{"compound": "manganese phosphorus triselenide", "space_group": "C2/m", "system": "temp. 300 K", "method": "r2SCAN+rVV10", "median heat-carrier speed in the least thermally conductive direction [km/s]": 1.6, "median phonon scattering time for heat-carrying modes in the direction of poorest heat conduction [ps]": 53}
{"compound": "YZnSbO", "space_group": "P4/nmm", "system": "temp. 300 K", "method": "r²SCAN", "v_median of heat carriers along the axis of largest κ [km/s]": 1.8, "median τ_ph (heat carriers, highest-κ direction) [ps]": 2.3}
{"compound": "VMo3Se8", "space_group": "P-6m2", "system": "at 600 K", "method": "r2SCAN+rVV10", "median heat-carrier speed in the least thermally conductive direction [km/s]": 1.6, "median phonon scattering time for heat-carrying modes in the direction of poorest heat conduction [ps]": 41}
{"compound": "NbO₂I", "space_group": "Pnma", "system": "temp. 300 K", "method": "r2SCAN+rVV10", "median heat-carrier speed in the least thermally conductive direction [km/s]": 1.5, "median phonon scattering time for heat-carrying modes in the direction of poorest heat conduction [ps]": 76}
{"compound": "SrSnTeO₆", "space_group": "P312", "system": "temp. 600 K", "method": "r²SCAN", "median heat-carrier speed in the least thermally conductive direction [km/s]": 1.6, "median phonon scattering time for heat-carrying modes in the direction of poorest heat conduction [ps]": 6.6}
{"compound": "Al4(P2S6)3", "space_group": "C2", "system": "at 600 K", "method": "r2SCAN+rVV10", "median heat-carrier speed in the least thermally conductive direction [km/s]": 2.2, "median phonon scattering time for heat-carrying modes in the direction of poorest heat conduction [ps]": 15}
{"compound": "ZnSnSbAs", "space_group": "R3m", "system": "temp. 300 K", "method": "r2SCAN+rVV10", "median heat-carrier speed in the least thermally conductive direction [km/s]": 1.2, "median phonon scattering time for heat-carrying modes in the direction of poorest heat conduction [ps]": 74}
{"compound": "MnGa4O8", "space_group": "C2/m", "system": "at 300 K", "method": "r2SCAN+U", "median heat-carrier speed in the least thermally conductive direction [km/s]": 2.6, "median phonon scattering time for heat-carrying modes in the direction of poorest heat conduction [ps]": 23}
{"compound": "Sr₅Bi₂Te₂S₆", "space_group": "P-3m1", "system": "temp. 300 K", "method": "r2SCAN+rVV10", "v_median of heat carriers along the axis of largest κ [km/s]": 1.3, "median τ_ph (heat carriers, highest-κ direction) [ps]": 12}
{"compound": "lanthanum hafnium oxide (La₂HfO₅)", "space_group": "Pnma", "system": "temp. 600 K", "method": "r²SCAN", "v_median of heat carriers along the axis of largest κ [km/s]": 2.2, "median τ_ph (heat carriers, highest-κ direction) [ps]": 6.2}
{"compound": "SrBi2O6", "space_group": "P63/mcm", "system": "at 300 K", "method": "r²SCAN", "v_median of heat carriers along the axis of largest κ [km/s]": 1.9, "median τ_ph (heat carriers, highest-κ direction) [ps]": 18}
{"compound": "magnesium gallium telluride (Mg₂Ga₂Te₅)", "space_group": "P-3m1", "system": "temp. 300 K", "method": "r2SCAN+rVV10", "v_median of heat carriers along the axis of largest κ [km/s]": 1.4, "median τ_ph (heat carriers, highest-κ direction) [ps]": 12}
{"compound": "copper germanate", "space_group": "C2/m", "system": "temp. 600 K", "method": "r2SCAN+rVV10", "v_median of heat carriers along the axis of largest κ [km/s]": 2.7, "median τ_ph (heat carriers, highest-κ direction) [ps]": 4.0}
{"compound": "Cr2S2IBr", "space_group": "Pmm2", "system": "at 300 K", "method": "r2SCAN+rVV10", "v_median of heat carriers along the axis of largest κ [km/s]": 2.0, "median τ_ph (heat carriers, highest-κ direction) [ps]": 16}
{"compound": "barium strontium manganese sulfide (BaSrMnS₃)", "space_group": "Pnma", "system": "temp. 300 K", "method": "r2SCAN+rVV10", "v_median of heat carriers along the axis of largest κ [km/s]": 1.8, "median τ_ph (heat carriers, highest-κ direction) [ps]": 6.4}
{"compound": "NdBi₂O₄Cl", "space_group": "P4/mmm", "system": "temp. 300 K", "method": "r²SCAN", "v_median of heat carriers along the axis of largest κ [km/s]": 1.9, "median τ_ph (heat carriers, highest-κ direction) [ps]": 11}
{"compound": "ottemannite tin sesquisulfide", "space_group": "Pnma", "system": "temp. 300 K", "method": "r2SCAN+rVV10", "median heat-carrier speed in the least thermally conductive direction [km/s]": 1.3, "median phonon scattering time for heat-carrying modes in the direction of poorest heat conduction [ps]": 18}
{"compound": "hafnium trisulfide", "space_group": "P2₁/m", "system": "temp. 300 K", "method": "r2SCAN+rVV10", "v_median of heat carriers along the axis of largest κ [km/s]": 2.5, "median τ_ph (heat carriers, highest-κ direction) [ps]": 31}
{"compound": "Si2Se", "space_group": "Cmcm", "system": "at 600 K", "method": "r2SCAN+rVV10", "v_median of heat carriers along the axis of largest κ [km/s]": 2.9, "median τ_ph (heat carriers, highest-κ direction) [ps]": 8.7}
{"compound": "SnGeTe₃", "space_group": "P-31m", "system": "temp. 600 K", "method": "r2SCAN+rVV10", "median heat-carrier speed in the least thermally conductive direction [km/s]": 0.83, "median phonon scattering time for heat-carrying modes in the direction of poorest heat conduction [ps]": 13}
{"compound": "CmHBr₂", "space_group": "P6₃/mmc", "system": "temp. 300 K", "method": "r2SCAN+rVV10", "v_median of heat carriers along the axis of largest κ [km/s]": 1.8, "median τ_ph (heat carriers, highest-κ direction) [ps]": 18}
{"compound": "tungsten molybdenum selenide (W₃MoSe₈)", "space_group": "P-6m2", "system": "temp. 600 K", "method": "r2SCAN+rVV10", "v_median of heat carriers along the axis of largest κ [km/s]": 2.3, "median τ_ph (heat carriers, highest-κ direction) [ps]": 23}
{"compound": "PbFCl-type praseodymium oxychloride", "space_group": "P4/nmm", "system": "temp. 600 K", "method": "r²SCAN", "v_median of heat carriers along the axis of largest κ [km/s]": 2.1, "median τ_ph (heat carriers, highest-κ direction) [ps]": 2.0}
{"compound": "strontium tin selenide (SrSnSe₃)", "space_group": "Pnma", "system": "temp. 600 K", "method": "r2SCAN+rVV10", "v_median of heat carriers along the axis of largest κ [km/s]": 1.4, "median τ_ph (heat carriers, highest-κ direction) [ps]": 2.3}